Calculated properties

Q: What does r2SCAN give for Ba4 Cd1 Pt5 [C2/m]?
A: The E_form is -0.80 eV per atom.

Q: What does r2SCAN+rVV10 give for Ag1 Ga2 Li1 S4 [I-4]?
A: The E_form is -0.91 eV per atom.

Q: What does r2SCAN+rVV10 give for Al1 Ga2 Li1 Mg2 Te5 [Cmcm]?
A: The density is 4.22 g/cm3 and the cohesive energy per atom is 3.20 eV per atom.

Task: estimate the r2SCAN+rVV10 result for Bi1 Te1 Y1 [P4/nmm].
Answer: bulk modulus 63 GPa

Q: What does r2SCAN give for the (11-24) face of B2 Cr1 [P6_3/mmc] (spin polarization neglected)?
A: The specific surface energy is 3.05 J m⁻².

Q: What does r2SCAN+rVV10 give for the (100) face of I5 Nb3 Te3 Ti1 [Cm]?
A: The specific surface energy is 0.35 J m⁻².

Task: estimate the r2SCAN result for Br1 O1 Y1 [P4/nmm].
Answer: E_form -3.23 eV per atom

Task: estimate the Meep, on r2SCAN with the gap of HSE06 result for Bi3Mg2Sb3O14 [P1].
Answer: wire-grid PER at 193 nm 35.4 dB and transmission of the wire grid at 193 nm 21 %

Q: What does AMSET without the carriers' screening of phonons (r2SCAN's bands fitted to HSE06's, with spin-orbit coupling) give for Ga6 Li1 Si1 [Imm2]?
A: The ratio of POP to total scattering rate for holes in the pristine crystal at T = 900 K is 90 %, the AMSET p-type PF_best/PF_worst at 900 K and the optimal doping for the best axis is 1.8, the AMSET best-axis power factor S²σ at optimal hole doping at 900 K is 66.7 μW/(cm K²), the σ (p = 10¹⁹ cm⁻³, 900 K, AMSET) is 88 S/cm and the hole drift mobility μ computed using AMSET at a carrier density of 10¹⁹ cm⁻³ and 900 K is 55 cm²/Vs.

Task: estimate the r2SCAN result for the (0001) face of C2 Mg1 Si2 [P6_3/mmc].
Answer: VBM depth below vacuum 3.48 eV

Task: estimate the Ziman's formula (on r2SCAN's electron-phonon coupling, with PBEsol's spin-orbit correction) result for AcIn3 [P63/mmc] (spin-orbit: if heavy).
Answer: phonon-limited TCR at 300 K (r2SCAN, including any SOC correction) 0.342 % per K

Task: estimate the r2SCAN result for the (0001) face of La4 O13 Si3 Yb1 [P6_3].
Answer: specific surface energy 0.95 J m⁻²

Q: What does r2SCAN give for the (210) surface of PdScTe [Pnma]?
A: The specific surface energy is 0.33 J m⁻².

Q: What does r2SCAN0 give for F4 Ho1 Na1 [C2/m]?
A: The atomic volume is 12.9 A^3/atom.

Q: What does r2SCAN with the gap of G0W0@r2SCAN, with independent particles give for In1 Li1 Si1 [F-43m] (gap: G0W0, wavelength: 365, period: 100, width: 30, height: 150)?
A: The n (film, λ = 365 nm) is 4.48 and the k_film(365 nm) is 3.03.

Q: What does r2SCAN+rVV10 give for Au2 Ba1 Si1 Te4 [I222]?
A: The net magnetic moment μ is 0.00 μB per atom.